Calculated properties

Q: What does PBEsol give for ScPt$_{2}$Cu (space group #123)?
A: The N(E) within ~0.2 eV of E$_{F}$ is 0.173 states/eV per atom and the average Fermi velocity is 5.149 10⁵ m/s.

Task: estimate the HSE06 result for TaCo$_{2}$Al$_{5}$ (space group #139).
Answer: elastic stiffness c33 282.9 GPa, elastic stiffness c44 121.0 GPa, Poisson's ratio (Hill) 0.201, speed of sound (longitudinal, polycrystalline) 6.947 km s⁻¹, v$_{t}$ (polycrystal) 4.251 km s⁻¹ and Debye temperature Θ$_{D}$ from the average sound velocity 587.9 K